Calculated properties

compound & case & method & remark & ¹¹⁵In quadrupolar coupling constant C_Q [MHz] & quadrupolar asymmetry parameter η$_{Q}$ \\
\hline
low-density a-InGaZnO$_{4}$ model with ρ = 5.24 g·cm⁻³ & In atom (with a share of the trapped electrons; neighbours O at 2.13, 2.14, 2.21 and 2.24 Å; nearest metal In at 2.81 Å; 1.72 Å from the defect) at an O vacancy (charge 0; the missing O was bonded to 2 In and 1 Ga; nearest metals In at 1.7 Å, In at 1.8 Å, Ga at 2.2 Å, Ga at 2.9 Å and In at 3.4 Å) & r2SCAN & such values missed their lab check, which had only other elements; a learned potential made the glass & -183 & 0.57 \\